Ga2GeTe (space group I-42d), start: r²SCAN by G0W0@r2SCAN => minimum direct gap from r²SCAN-based G₀W₀ 1.06 eV, difference between the direct and fundamental band gaps (G0W0 from r2SCAN) 0.00 eV